According to r2SCAN, the Al-Ta pair ($\mathrm{Al_{Hf}}$–$\mathrm{Ta_{Hf}}$) in ordered Hf$_{0.5}$Zr$_{0.5}$O$_2$ (Pc) (an ordered alloy) (remark: some electrons of Al_Hf–Ta_Hf(-4) may be the host's own; Al_Hf–Ta_Hf(-4) may not be converged) has an ε(4-/2-) − E$_v$ of 4.42 eV. According to r²SCAN with HSE06 band edges, N vacancy in Zr3O3N2 (Cm) (site 2a at 0.56 0 0.36) (remark: further charges may be stable) has an ε(2+/3+) − E$_v$ of 1.70 eV, an E$_c$ − ε(2+/3+) of 2.18 eV, an ε(+/2+) − E$_v$ of 2.21 eV and an E$_c$ − ε(+/2+) of 1.67 eV. At the r²SCAN+rVV10 with HSE06 band edges level, antisite Te on the Al sublattice in lithium aluminum telluride (I$\bar{4}$2d) shows an ε(+/3+) − E$_v$ of 0.04 eV, an E$_c$ − ε(+/3+) of 3.05 eV, an ε(0/+) − E$_v$ of 1.01 eV, an E$_c$ − ε(0/+) of 2.07 eV, an ε(-/0) − E$_v$ of 1.51 eV and an E$_c$ − ε(-/0) of 1.57 eV. At the HSE06 level, a C-on-As substitution in RbGe$_3$As$_3$ (Pnma) (site 4c at 0.04 0.25 0.87) shows an ε(-/0) − E$_v$ of 0.06 eV and an E$_c$ − ε(-/0) of 1.16 eV. At the r²SCAN+rVV10 with HSE06 band edges level, Hg vacancy in HgCd3S4 (P-43m) (remark: further charges may be stable) shows an ε(2+/4+) − E$_v$ of 0.06 eV, an E$_c$ − ε(2+/4+) of 1.61 eV, an ε(-/2+) − E$_v$ of 0.55 eV, an E$_c$ − ε(-/2+) of 1.11 eV, an ε(2-/-) − E$_v$ of 0.80 eV and an E$_c$ − ε(2-/-) of 0.87 eV. According to r2SCAN, an O vacancy in IGZO (P2/m) (an ordered alloy) has an ε(0/2+) − E$_v$ of 1.49 eV. According to HSE06, a Sb-on-Ge substitution in Tl$_2$GeSe$_3$ (P$\bar{1}$) has an ε(-/+) − E$_v$ of 0.73 eV and an E$_c$ − ε(-/+) of 0.87 eV. At the r²SCAN+rVV10 with HSE06 band edges level, interstitial H in MgCdTe2 (Pmn21) shows an ε(-/+) − E$_v$ of 1.17 eV and an E$_c$ − ε(-/+) of 1.19 eV. At the HSE06 level, Ti vacancy in Ti2RhIrAs2 (Pm) (site 1a at 0 0 0) (remark: further charges may be stable) shows an ε(2-/-) − E$_v$ of 0.71 eV, an E$_c$ − ε(2-/-) of 1.02 eV, an ε(4-/2-) − E$_v$ of 0.76 eV and an E$_c$ − ε(4-/2-) of 0.96 eV. At the HSE06 level, an Y-on-Ge substitution in quartz-type germanium dioxide (remark: Y_Ge can rearrange into a lower defect; the host may rearrange around Y_Ge(+1)) shows an ε(0/+) − E$_v$ of 1.12 eV and an E$_c$ − ε(0/+) of 4.35 eV. According to HSE06, Ga vacancy in Ag2Ga2Se3S (C2) (remark: further charges may be stable) has an ε(0/+) − E$_v$ of 0.47 eV, an E$_c$ − ε(0/+) of 1.17 eV, an ε(-/0) − E$_v$ of 0.56 eV, an E$_c$ − ε(-/0) of 1.08 eV, an ε(3-/-) − E$_v$ of 1.19 eV and an E$_c$ − ε(3-/-) of 0.45 eV. According to r²SCAN with HSE06 band edges, interstitial H in Cu2MgO4 (I41/a) has an ε(0/+) − E$_v$ of 2.00 eV and an E$_c$ − ε(0/+) of 0.12 eV. At the HSE06 level, S on Cd's site in MgCd3S4 (P-43m) shows an ε(+/2+) − E$_v$ of 0.25 eV, an E$_c$ − ε(+/2+) of 2.44 eV, an ε(0/+) − E$_v$ of 1.00 eV, an E$_c$ − ε(0/+) of 1.70 eV, an ε(-/0) − E$_v$ of 1.88 eV and an E$_c$ − ε(-/0) of 0.82 eV. At the HSE06 level, the F-N pair ($\mathrm{F_{O}}$–$\mathrm{N_{O}}$) in cubic yttrium oxide (Ia$\bar{3}$) (remark: F_O–N_O(+5) may not be converged) shows an ε(3+/5+) − E$_v$ of 0.96 eV and an E$_c$ − ε(3+/5+) of 4.70 eV. At the r²SCAN with HSE06 band edges level, antisite S on the Si sublattice in Ga$_2$SiS (I$\bar{4}$2d) (remark: further charges may be stable) shows an ε(0/2+) − E$_v$ of 1.45 eV and an E$_c$ − ε(0/2+) of 0.66 eV. According to HSE06, the B-Si pair ($\mathrm{B_{Si}}$–$\mathrm{Si_{Hf}}$) in zircon-type hafnium silicate (remark: the host may rearrange around B_Si–Si_Hf(+2)) has an ε(0/2+) − E$_v$ of 0.49 eV and an E$_c$ − ε(0/2+) of 6.75 eV. At the HSE06 level, a Co-on-Mo substitution in 2H-molybdenum ditelluride (P6$_3$/mmc) shows an ε(-/0) − E$_v$ of 0.60 eV, an E$_c$ − ε(-/0) of 0.61 eV, an ε(2-/-) − E$_v$ of 1.15 eV and an E$_c$ − ε(2-/-) of 0.06 eV. According to HSE06, Li on Cd's site in Cd2(SO4)(OH)2 (C2/c) (remark: further charges may be stable) has an ε(-/0) − E$_v$ of 0.70 eV and an E$_c$ − ε(-/0) of 3.87 eV. At the DD-RSH-CAM level, a H interstitial defect in strontium pyrovanadate (C2/m) shows an ε(0/+) − E$_v$ of 3.41 eV and an E$_c$ − ε(0/+) of 3.64 eV. At the r²SCAN+rVV10 with HSE06 band edges level, antisite Al on the Cu sublattice in chalcopyrite copper aluminum ditelluride (remark: further charges may be stable) shows an ε(0/2+) − E$_v$ of 1.11 eV, an E$_c$ − ε(0/2+) of 1.15 eV, an ε(4-/0) − E$_v$ of 2.22 eV and an E$_c$ − ε(4-/0) of 0.04 eV. According to r²SCAN with HSE06 band edges, a Ge-on-As substitution in sinnerite (Cu$_6$As$_4$S$_9$) (site 1a at 0.26 0.75 1.0) has an ε(-/0) − E$_v$ of 0.04 eV and an E$_c$ − ε(-/0) of 1.07 eV. At the r²SCAN with HSE06 band edges level, O vacancy in Ba4B2ON4 (Cmce) (remark: further charges may be stable) shows an ε(+/2+) − E$_v$ of 1.84 eV, an E$_c$ − ε(+/2+) of 2.16 eV, an ε(0/+) − E$_v$ of 3.22 eV and an E$_c$ − ε(0/+) of 0.78 eV. According to HSE06, Sb on Te's site in CoGeTe (Pbca) has an ε(-/0) − E$_v$ of 0.00 eV and an E$_c$ − ε(-/0) of 0.79 eV. At the r²SCAN+rVV10 with HSE06 band edges level, Ba vacancy in Ba5SnTe6 (C2/m) (site 2a at 0 0 0) (remark: further charges may be stable) shows an ε(-/2+) − E$_v$ of 0.51 eV, an E$_c$ − ε(-/2+) of 1.79 eV, an ε(2-/-) − E$_v$ of 0.58 eV and an E$_c$ − ε(2-/-) of 1.72 eV. According to r²SCAN with HSE06 band edges, a Ge-on-B substitution in lanthanum metaborate (C2/c) (site 8f at 0.23 0.43 0.08) has an ε(-/+) − E$_v$ of 3.45 eV, an E$_c$ − ε(-/+) of 3.94 eV, an ε(3-/-) − E$_v$ of 6.17 eV and an E$_c$ − ε(3-/-) of 1.23 eV. According to DD-RSH-CAM, a Se vacancy in defect chalcopyrite Al$_2$HgSe$_4$ (I$\bar{4}$) has an ε(0/2+) − E$_v$ of 1.53 eV, an E$_c$ − ε(0/2+) of 1.37 eV, an ε(-/0) − E$_v$ of 2.50 eV and an E$_c$ − ε(-/0) of 0.40 eV. According to DD-RSH-CAM, a P vacancy in AlLiK$_2$P$_2$ (Ibam) (remark: further charges may be stable) has an ε(-/0) − E$_v$ of 2.85 eV and an E$_c$ − ε(-/0) of 0.26 eV. According to r²SCAN with HSE06 band edges, F on S's site in NdPS (Pnma) (site 4c at 0.01 0.25 0.32) (remark: 4f levels left out) has an ε(0/+) − E$_v$ of 0.75 eV and an E$_c$ − ε(0/+) of 0.02 eV. According to PBE0, the N-Si pair ($\mathrm{N_{O}}$–$\mathrm{Si_{Hf}}$) in monoclinic hafnium oxide (P2$_1$/c) (remark: N_O–Si_Hf(+5) can rearrange into a lower defect; N_O–Si_Hf(+4) has rearranged away from the named sites) has an ε(4+/5+) − E$_v$ of 0.54 eV. At the HSE06 level, Be on B's site in Mg3BN3 (P4/mmm) shows an ε(-/0) − E$_v$ of 0.06 eV and an E$_c$ − ε(-/0) of 1.20 eV. According to r²SCAN with HSE06 band edges, antisite Zr on the Si sublattice in gittinsite (ZrCaSi$_2$O$_7$) has an ε(0/+) − E$_v$ of 1.14 eV, an E$_c$ − ε(0/+) of 5.45 eV, an ε(-/0) − E$_v$ of 5.96 eV, an E$_c$ − ε(-/0) of 0.64 eV, an ε(2-/-) − E$_v$ of 6.24 eV and an E$_c$ − ε(2-/-) of 0.36 eV. According to HSE06, a Te vacancy in AlCuTeS (Cc) has an ε(0/2+) − E$_v$ of 0.55 eV, an E$_c$ − ε(0/2+) of 1.94 eV, an ε(-/0) − E$_v$ of 1.56 eV and an E$_c$ − ε(-/0) of 0.93 eV.